DFT results

Crystal, Symmetry, System, Method, Remark, Result
HfZrO4, Pc, "S on O's site, on the O site with 1 Hf + 2 Zr neighbours at a mean 2.11 Å, net spin 0 μB at charge 0 and 1 μB at charge -1, in a metastable form at charge 0", HSE06, -, acceptor level (0/-) above Ev 5.29 eV; acceptor level (0/-) below Ec 0.33 eV
Ni3Si, Pm-3m, "Cr on Ni's site, rich limits set by the pure elements or spontaneous vacancies, ignoring other compounds", RPBE on r2SCAN geometries, not checked against measurements, heat of solution of bulk chromium at the Ni-rich limit 0.77 eV; heat of solution of bulk chromium at the Si-rich limit 0.20 eV
hydrogen-covered (000-1) surface of 4H-SiC, -, "reaction Cl(g) + H* → HCl(g) (abstraction by a radical) at a surface C atom, 0.98 nm² cell", r2SCAN+rVV10, -, "post-step minus pre-step surface dipole moment per cell (outward positive, any released gas excluded) -0.06 e Å"
beta-Ga2O3, C2/m, "S on O's site, on the O site with 3 Ga neighbours at a mean 1.91 Å, net spin 0 μB at charge +2 and 1 μB at charge +1", HSE06, one charge is never the lowest (negative U), "ΔQ (+2/+1) 4.49 amu^½ Å; max. atomic displacement, +2/+1 0.69 Å"
polar Pca2₁ phase of HfO2 with 6.25 cat.% Gd and compensating vacancies on 1.56% of O sites, -, "(111) film at -1% biaxial strain, one quasi-random Hf30Gd2O63 cell, uniform polarization reversal with oxygen crossing the cation planes, through Pbcm", r²SCAN, not checked against measurements, "polarisation switching barrier 166.0 meV per formula unit; reaction energy of polarization switching, E_final − E_initial, without dopant rearrangement 6.8 meV per formula unit; switched charge density along c divided by two (Ps) 67.4 μC/cm2"
hexagonal gallium(III) nitride, -, "Li-on-Ga substitution adjacent to the Li interstitial (Li_Ga–Li_i), charge +1, spin 1, about Cs symmetry, nucleus: Ga with 4 N at 1.91 to 1.98 Å and 1 Li at 2.63 Å, 1.98 Å from the atom with the most spin, mean of 2 alike", HSE06, -, ⁶⁹Ga quadrupole coupling constant 22.5 MHz; EFG asymmetry (Vxx − Vyy)/Vzz 0.33; Voronoi spin population of the atom -0.005 electrons; site-projected net spin of s character (PAW sphere) -0.005 electrons; p-orbital spin population in the atom's PAW sphere -0.009 electrons; Nd↑ − Nd↓ in the atom's PAW sphere 0.009 electrons
fluorinated In2O3(111) surface of the bixbyite phase at a F coverage of 3.4 nm⁻², -, "reaction In* + 3 F* + 3 iPrOH(g) → In vacancy + In(OiPr)3(g) + 3 HF(g) at a top In atom (originally bonded to 3 O and 3 F), 1.78 nm² cell", HSE06-D3(BJ)//r2SCAN+rVV10, r2SCAN+rVV10 missed its lab check on which materials etch, overall reaction energy per atom removed 6.91 eV
a-HfO2 on monolayer WS2, -, S atom (bonded to 3 W at 2.37 Å; 3.2 Å from the defect's centre; 1.4 Å into the monolayer WS2 from the other interface) at an S vacancy (charge 0; 1.5 Å into the monolayer WS2 from the interface) in a stack, PBEsol ΔSCF on HSE06+D3(BJ) geometries, atoms' shifts narrowly missed their lab check; one small model of the interface, "EB(S 2p, with defect) − EB(S 2p, same atom without defect) -0.08 eV; initial-state contribution to the S 2p core-level shift relative to the same atom without the defect -0.11 eV; contribution of final-state screening to the sulfur 2p XPS shift compared with the same atom without the defect 0.03 eV"
F on N's site with added H near the interface of Al2O3 on GaN(0001), -, "0.4 Å into the GaN from interface 1, the Ga face, (0001), of GaN against Al2O3", HSE06, one site in one model; includes a wider rearrangement of the stack; not checked against measurements, "E_bind of H (isolated-atom reference, positive = stable against loss of the atom), same charge 0 with and without the atom 1.17 eV; E_bind of H (isolated-atom reference, positive = stable against loss of the atom), same charge -1 with and without the atom 2.30 eV; energy cost of removing the bound H as a free atom with EF at the conduction band edge of GaN 1.81 eV"
"fluorinated monoclinic HfO2(-111), with 18.3 F per nm²", -, "ligand transfer F* + AlCl(CH3)2 → CH3* + AlFCl(CH3), which hands CH3 to a top Hf atom (originally bonded to 5 F and 3 O), 1.31 nm² cell", RPBE//r2SCAN+rVV10, "r2SCAN+rVV10 missed its lab check on barriers; a higher saddle may lie on the way; a more strongly bound state lies off this path; other bonds change too; the barrier may be largely the molecule's release from another site; the starting site has a lower form; the surface is metastable, as it has a lower form", "overall energy barrier, desorption included (largest energy rise from any state to any later state) 1.19 eV"
amorphous In-Ga-Zn-O (In:Ga:Zn = 1:2:1), -, "O atom (bonded to 2 In and 1 Ga; 3.37 Å from the defect) at an O vacancy with one H 3.9 Å away (charge -1; as H on metal; the missing O was bonded to 2 Ga and 1 Zn; the metals nearest to the vacant site are Ga at 1.3 Å, Ga at 2.1 Å, In at 2.1 Å, Ga at 3.3 Å and Ga at 3.4 Å)", LAK on r2SCAN geometries, "such values missed their lab check; a learned potential made the glass; metals trap two of the electrons, and in HSE06 such forms are almost never as stable as charge +1", oxygen-17 quadrupolar coupling C_Q 4.66 MHz
OH-terminated α-cristobalite SiO2(101) with 4.9 single Si-OH groups per nm², -, "band of the O-H stretch of hydrogen-bonded OH bonded to Hf (one mode per cell) at the reacting site after the step O-Hf(C5H5)(NMe2)(OH)* + H2O → O-Hf(C5H5)(OH)2* + HNMe2 (earlier: HfCp(NMe2)3 binds at O-H and loses NMe2 as HNMe2, then H2O replaces the grafted group's NMe2 with OH, releasing HNMe2), 1.6 nm² cell", rev-vdW-DF2, such values missed their lab check in r2SCAN+rVV10; the product may have lower forms, harmonic frequency 3537 cm⁻¹
diamond cubic elemental silicon, -, "Se at a substitutional site adjacent to Sn at a substitutional site (SeSi–SnSi), charge +1, spin 1/2, about C3v symmetry, nucleus: Sn with 3 Si at 2.52 Å and 1 Se at 2.71 Å, part of the defect, 4.15 Å from the atom with the most spin", r2SCAN on HSE06 geometries, probably depends on the cell's size; the isotropic part lacks core polarization, isotropic component of the tin-119 hyperfine tensor 49.6 MHz; A_dip(¹¹⁹Sn) (A∥ = A_iso + 2A_dip) -45.8 MHz
NbBr5 adsorbed on Si-terminated NbSi2(10-12) precovered with 6.5 CH3 per nm², -, 1.53 nm² cell, optB88-vdW//rev-vdW-DF2, "the same calculation in rev-vdW-DF2 missed its lab check on clean surfaces; the surface itself rearranges; includes a transfer of charge that depends on the cell, and is probably overstated; it may split as it lands; an adsorbed state may be short-lived; may include a further rebuilding of the surface; it binds differently on the clean surface", "E_ads − E_ads(clean surface), positive if weaker 1.48 eV"
"HF attack, with H3O⁺, on the Si-Si bond of SiHF-Si in water, at an edge site of a ten-atom Si cluster capped with H that models a Si(100) surface", -, "3 further explicit waters, etchant at 1 mol/L, its parts already together, associative path", LC-ωPBE-D3(BJ)/SMD//B3LYP-D4, "this method missed its lab check; in ωB97M-V/SMD it lies below a neighboring minimum, so is no barrier from that side", G(TS1) − G(separated reactants) for Si–F bond formation with H transfer at 25 °C 45.4 kJ mol⁻¹
amorphous In-Ga oxide (In:Ga = 1:2), -, "O atom (of a hydroxyl; neighbours Ga at 2.01 Å (which has 5 O), In at 2.20 Å (6 O); H at 0.973 Å; 0.97 Å from the defect) at interstitial H (charge -1; as a hydroxyl; nearest metals Ga at 2.4 Å, Ga at 2.6 Å, In at 2.7 Å, Ga at 2.9 Å and In at 2.9 Å)", r²SCAN, "not checked against measurements; a learned potential made the glass; metals trap two of the electrons, and in HSE06 such forms are almost never as stable as charge +1; includes a lasting rearrangement of the glass; without the cell's charged background, about 0.2 eV higher per unit of positive charge; with the core hole its sign may differ", "initial-state chemical shift of the O 1s binding energy from its mean in the defect-free film 0.45 eV; initial-state contribution to the O 1s binding energy shift, referenced to the same atom with no defect present 0.87 eV"